{"compound": "missing oxygen atom in amorphous In-Sc oxide with an In-to-Sc atomic ratio of 5:1", "system": "site-averaged", "method": "HSE", "remark": "a learned potential made the glass; probably too shallow; leaves out levels buried in the valence band, so may be too shallow", "occupied Kohn-Sham defect level with respect to the conduction band edge, charge 0 [eV]": -1.14}
{"compound": "O vacancy with one H inside, in amorphous InZnO (cation ratio In:Zn = 1:3)", "system": "site-averaged", "method": "r²SCAN", "remark": "a learned potential made the glass; not checked against measurements; leaves out levels buried in the valence band, so may be too shallow; some of its traps are shallow in r2SCAN, and may ionise in a larger cell", "occupied Kohn-Sham defect level with respect to the conduction band edge, charge -1 [eV]": 0.06}
{"compound": "V_O in amorphous In-Si-Zn-O (In:Si:Zn = 3:1:2 at. ratio)", "system": "O site with 2 In + 1 Zn neighbours, averaged over 3 sites", "method": "HSE", "remark": "a learned potential made the glass; probably too shallow; leaves out levels buried in the valence band; some of its traps are shallow in r2SCAN, and may ionise in a larger cell", "occupied Kohn-Sham defect level with respect to the conduction band edge, charge 0 [eV]": -1.14}
{"compound": "missing oxygen atom in amorphous In-Al oxide with an In-to-Al atomic ratio of 2:1", "system": "site-averaged", "method": "DD-PBE0", "remark": "a learned potential made the glass; leaves out levels buried in the valence band, so may be too shallow; some of its traps are shallow in r2SCAN, and may ionise in a larger cell", "occupied Kohn-Sham defect level with respect to the conduction band edge, charge 0 [eV]": -1.93}